- YMnCuP2 in I-4m2: PBEsol (remark: not the ground state) density 6.237 g cm⁻³, mean nearest-neighbour (NN) spacing 2.419 Å, unit-cell edge length a 3.804 Å, cell parameter along the c axis 9.909 Å, average distance from the Cu site to its 4 nearest neighbors 2.286 Å
- AgZnAs in P63mc: PBEsol density 6.954 g cm⁻³, mean nearest-neighbour (NN) spacing 2.478 Å, unit-cell edge length a 4.442 Å, cell parameter along the c axis 6.935 Å, average distance from the Ag site to its 6 nearest neighbors 2.621 Å
- Zr2CoNiSi2 in R-3m, No. 166: r2SCAN density 5.916 g cm⁻³, mean nearest-neighbour (NN) spacing 2.452 Å, unit-cell edge length a 3.844 Å, cell parameter along the c axis 23.44 Å, average distance from the Zr site to its 10 nearest neighbors 2.940 Å
- Li2HgSiSSe3 in Cm, No. 8: PBEsol density 4.638 g cm⁻³, mean nearest-neighbour (NN) spacing 2.320 Å, unit-cell edge length a 7.963 Å, lattice parameter b 8.065 Å, cell parameter along the c axis 6.918 Å, lattice angle β of the conventional cell 124.5 deg
- K2Hf2O5 in C2/m, No. 12: r2SCAN density 5.298 g cm⁻³, mean nearest-neighbour (NN) spacing 2.091 Å, unit-cell edge length a 12.25 Å, lattice parameter b 3.923 Å, cell parameter along the c axis 6.791 Å, lattice angle β of the conventional cell 98.26 deg
- Sr2Au2AsSb in P-6m2, No. 187: PBEsol density 8.248 g cm⁻³, mean nearest-neighbour (NN) spacing 2.875 Å, unit-cell edge length a 4.577 Å, cell parameter along the c axis 8.499 Å, average distance from the Sr site to its 14 nearest neighbors 3.514 Å
- Pd3Pt3Ge8 in Pm, No. 6, Pm order with 50% unlike pairs: r2SCAN density 10.04 g cm⁻³, mean nearest-neighbour (NN) spacing 2.543 Å, unit-cell edge length a 6.896 Å, lattice parameter b 3.953 Å, cell parameter along the c axis 9.298 Å, lattice angle β of the conventional cell 104.3 deg
- AgNa2Cl3 in P-3m1, No. 164: PBEsol density 3.376 g cm⁻³, mean nearest-neighbour (NN) spacing 2.763 Å, unit-cell edge length a 3.957 Å, cell parameter along the c axis 9.437 Å, average distance from the Ag site to its 6 nearest neighbors 2.731 Å
- NaSbTe2 in R3m, No. 160: PBEsol density 5.285 g cm⁻³, mean nearest-neighbour (NN) spacing 3.107 Å, unit-cell edge length a 4.328 Å, cell parameter along the c axis 23.24 Å, average distance from the Na site to its 6 nearest neighbors 3.270 Å [experiment: NaSbTe2 (cubic, Fm-3m): density = 5.24 g/cm³ (X-ray density, metastable, quenched)]
- NbRuCu4 in F-43m: r2SCAN density 9.834 g cm⁻³, mean nearest-neighbour (NN) spacing 2.506 Å, unit-cell edge length a 6.714 Å, average distance from the Ru site to its 16 nearest neighbors 2.814 Å
- Cu2Ge in P4/nmm, No. 129: r2SCAN density 8.142 g cm⁻³, mean nearest-neighbour (NN) spacing 2.465 Å, unit-cell edge length a 3.698 Å, cell parameter along the c axis 5.957 Å, d_min(Cu–any atom) 2.419 Å
- LiHfRhSn in F-43m: PBEsol density 10.47 g cm⁻³, mean nearest-neighbour (NN) spacing 2.758 Å, unit-cell edge length a 6.368 Å, average distance from the Hf site to its 8 nearest neighbors 2.758 Å
- LiTlTe2 in I-42d, No. 122: PBEsol density 5.808 g cm⁻³, mean nearest-neighbour (NN) spacing 2.759 Å, unit-cell edge length a 6.436 Å, cell parameter along the c axis 12.88 Å, average distance from the Li site to its 4 nearest neighbors 2.729 Å
- HgCu8 in I4/mmm, No. 139: r2SCAN density 10.47 g cm⁻³, mean nearest-neighbour (NN) spacing 2.498 Å, unit-cell edge length a 7.826 Å, cell parameter along the c axis 3.671 Å, average distance from the Hg site to its 12 nearest neighbors 2.671 Å
- Hg2MgTe3 in P-3m1, No. 164: r2SCAN density 8.012 g cm⁻³, mean nearest-neighbour (NN) spacing 3.007 Å, unit-cell edge length a 4.288 Å, cell parameter along the c axis 10.52 Å, average distance from the Mg site to its 6 nearest neighbors 2.982 Å
- Y3Ni2Hg3 in P-62m: r2SCAN density 9.569 g cm⁻³, mean nearest-neighbour (NN) spacing 2.851 Å, unit-cell edge length a 7.352 Å, cell parameter along the c axis 3.655 Å, average distance from the Hg site to its 10 nearest neighbors 3.097 Å
- BaSrScFeO6 in F-43m: PBEsol density 5.756 g cm⁻³, mean nearest-neighbour (NN) spacing 2.065 Å, unit-cell edge length a 7.866 Å, average distance from the Sc site to its 6 nearest neighbors 2.074 Å
- BaPd2Si2 in P4/nmm, No. 129: PBEsol density 6.969 g cm⁻³, mean nearest-neighbour (NN) spacing 2.652 Å, unit-cell edge length a 4.337 Å, cell parameter along the c axis 10.29 Å, average distance from the Ba site to its 18 nearest neighbors 3.408 Å
- AgGaSe2 in Aem2: r2SCAN density 5.547 g cm⁻³, mean nearest-neighbour (NN) spacing 2.441 Å, unit-cell edge length a 8.450 Å, lattice parameter b 8.310 Å, cell parameter along the c axis 11.44 Å [experiment: AgGaSe2 (chalcopyrite, I-42d): density = 5.84 g/cm³ (X-ray)]
- Hg6S3SeTe2 in Cm: PBEsol density 7.827 g cm⁻³, mean nearest-neighbour (NN) spacing 2.594 Å, unit-cell edge length a 16.01 Å, lattice parameter b 4.344 Å, cell parameter along the c axis 10.38 Å, lattice angle β of the conventional cell 106.1 deg
- Ti3Si3CN5 in P3m1, No. 156: r2SCAN density 4.215 g cm⁻³, mean nearest-neighbour (NN) spacing 1.962 Å, unit-cell edge length a 2.903 Å, cell parameter along the c axis 16.73 Å, average distance from the Si site to its 6 nearest neighbors 2.146 Å
- Zr5TaSiC3 in P3m1: r2SCAN density 7.026 g cm⁻³, mean nearest-neighbour (NN) spacing 2.360 Å, unit-cell edge length a 3.270 Å, cell parameter along the c axis 17.89 Å, average distance from the Zr site to its first coordination shell 2.624 Å
- Nb2Ni in Cmmm, No. 65, Amm2 order: r2SCAN density 8.741 g cm⁻³, mean nearest-neighbour (NN) spacing 2.626 Å, unit-cell edge length a 4.234 Å, lattice parameter b 12.70 Å, cell parameter along the c axis 3.455 Å
- Sc4AsTeSe3 in P-1, No. 2, P-1 order with 44% unlike pairs: r2SCAN density 4.853 g cm⁻³, mean nearest-neighbour (NN) spacing 2.674 Å, unit-cell edge length a 6.736 Å, lattice parameter b 6.788 Å, cell parameter along the c axis 10.28 Å